DFT results

[r2SCAN meta-GGA] YCo2Ga2 (space group Cmme), Zr substituting for Y, 1 in 6: lattice parameter along the a axis = 5.723 angstrom, lattice constant b = 5.732 angstrom, lattice parameter c = 9.493 angstrom, ⟨d⟩ from the doped site to its 16 NNs = 3.079 angstrom, volume change per atom = -1.309 %
[SCAN+rVV10] HfZrB4 (space group P6/mmm), Na substituting for Zr, 1 in 4: near-Fermi-level density of states (DOS, window half-width ≈ 0.4 eV) = 0.134 states/eV per atom
[HSE06 hybrid DFT] BaH4O2Br2 (space group C2/c), N dopant on an O site, 1 in 16: energy of substitution = 4.45 eV
[GGA-PBEsol] wolframite InTaO4 (space group P2/c), (001) surface, 7.8 Å film: conduction band minimum below the vacuum level = 3.98 eV
[r2SCAN meta-GGA] SrMgAg2In2(11-20) slab (space group P-3m1), 9.4 Å film: work function Φ = 3.72 eV
[SevenNet-l3i5 (machine-learned potential)] CsRbIn2O2 (space group Cm): bulk modulus B_0 = 10 GPa
[BEEF-vdW] tantalum (Ta) (space group P63/mmc), substitutional Zr atom (16-fold site), 1 in 36: near-Fermi-level density of states (DOS, window half-width ≈ 0.4 eV) = 0.846 states/eV per atom
[HSE06 hybrid DFT] Rb2MnHgCl6(100) slab (space group Fm-3m), 10.8 Å film (remark: not the ground state): net magnetic moment μ = 0.50 μB/atom
[r2SCAN meta-GGA] rhombohedral barium bismuthate (space group R-3), Ge dopant on a Bi site (site 2 of 2), 1 in 6: calculated widest band gap in the vicinity of the Fermi level = 0.907 eV, calculated gap between the highest occupied and lowest unoccupied levels = 0.000 eV
[HSE06 hybrid DFT] ordered In0.5GaAl0.5Se3 (space group C2/c): minimum interatomic distance = 2.381 angstrom
[HISS] Pt3SeS5, Cu dopant on a Pt site (next to 6 S) in a sheet, 1 in 9 (remark: doubtful): E_vac − E_VBM = 6.76 eV
[PBEsol+SOC] Pd3Ni (space group I4/mmm), (100) surface, 3.8 Å film: work function Φ = 5.08 eV
[GGA-PBEsol] TiNbMo2N4 (space group P-6m2), neutral Nb-on-Mo antisite defect, 32-atom cell: average outward relaxation of the first-neighbor shell around the defect = 0.018 angstrom, largest host-atom relaxation distance = 0.021 angstrom
[GGA-PBEsol] Mg2TiCuZn2CdSi2 (space group Amm2): near-Fermi-level density of states (DOS, window half-width ≈ 0.4 eV) = 0.321 states/eV per atom, excess enthalpy over a mechanical mixture of Amm2 Mg3CuZn2CdSi2 and Amm2 Ti3CuZn2CdSi2 = -16.70 meV atom⁻¹
[r2SCAN meta-GGA] titanium aluminide (TiAl) (space group I41/amd), (001) surface plane, 6.6 Å film: average nearest-neighbor distance = 2.717 angstrom, film thickness measured between the outermost atomic centers = 4.302 angstrom, minimum interatomic distance = 2.716 angstrom
[mTASK] Mo3VS4Te4 (space group Imm2), neutral missing Mo atom (4-fold site), 24-atom cell: near-Fermi-level density of states (DOS, window half-width ≈ 0.4 eV) = 0.231 states/eV per atom
[GGA-PBEsol] Rh2PtIn (space group P4/mmm): near-Fermi-level density of states (DOS, window half-width ≈ 0.4 eV) = 0.924 states/eV per atom
[r2SCAN meta-GGA] Sc8C2O(110) slab (space group C2/m), 11.2 Å film: near-Fermi-level density of states (DOS, window half-width ≈ 0.2 eV) = 1.139 states/eV per atom
[HSE06 hybrid DFT] GdBiO3 (space group Cm), neutral missing Gd atom, 30-atom cell, from the pure elements (remark: doubtful: it includes the strain energy of another functional's geometry): E_form = 11.93 eV
[rVV10] Hf2ZrS4Te2 (space group P-3m1), neutral missing Te atom, 36-atom cell: near-Fermi-level density of states (DOS, window half-width ≈ 0.4 eV) = 0.341 states/eV per atom
[r2SCAN meta-GGA] CoCuC8N12 (space group Cmmm) (remark: not the ground state; doubtful): maximum site-projected spin moment = 2.477 Bohr magnetons
[r2SCAN+SOC] Zr3Au (space group P4/mmm), Ni substituting for Au, 1 in 8: near-Fermi-level density of states (DOS, window half-width ≈ 0.4 eV) = 0.826 states/eV per atom
[PBEsol+DMFT] XA-type Mn2CoGa, Cu dopant on a Mn site (next to 4 Co and 4 Mn), 1 in 16: largest long-lived d-shell local moment in the paramagnetic state = 2.631 Bohr magnetons, largest instantaneous d-electron local moment = 3.019 Bohr magnetons
[GGA-PBEsol] zinc oxide (ZnO) (space group I4cm), (110) surface plane, 4.5 Å film: conduction band minimum below the vacuum level = 4.48 eV [experiment: ZnO (P63mc): electron affinity 4.17 eV]